DFT results

NaBaP (P-62m, No. 189)
functional: r²SCAN+rVV10, with polar phonons by Feynman's polaron
electron large-polaron effective mass: 0.473 mₑ
hole large-polaron effective mass: 0.477 mₑ

NaBrF4 (I4/mcm, No. 140)
functional: r²SCAN, with polar phonons by Feynman's polaron
electron large-polaron effective mass: 4.766 mₑ

Ba2MgP2 (Ibam, No. 72)
functional: r²SCAN+rVV10, with polar phonons by Feynman's polaron
electron large-polaron effective mass: 0.438 mₑ
hole large-polaron effective mass: 0.511 mₑ

Rb2BeSe2 (Ibam, No. 72)
functional: r²SCAN+rVV10, with polar phonons by Feynman's polaron
electron large-polaron effective mass: 0.363 mₑ
hole large-polaron effective mass: 3.230 mₑ